[r2SCAN] orthorhombic ordered W0.5Mo0.5Ge0.5Si1.5 (space group #38), neutral Mo antisite on the Ge site, 36-atom simulation cell (remark: doubtful): density of states within about 0.4 eV of the Fermi level = 0.257 states/eV per atom
[r2SCAN] orthorhombic MoN4TaW2 (space group #38), substitutional C impurity at the N site (next to 2 Ta and 4 W), 8.33% C doping: density of states within about 0.4 eV of the Fermi level = 0.402 states/eV per atom
[PBE] ordered Hf0.5Zr0.5Si, film, in (001) orientation,, ≈12-Å-thick layer with the outermost Zr substituted by Sc, indices in the ordered crystal's lattice basis: density of states within about 0.2 eV of the Fermi level = 0.596 states/eV per atom
[PBE] tetragonal AsCoLi (space group #129): lattice constant a = 3.750 Å, lattice constant c = 6.107 Å, density = 5.446 g/cm³, mean distance to the nearest neighbour = 2.459 Å, shortest distance between two atoms = 2.347 Å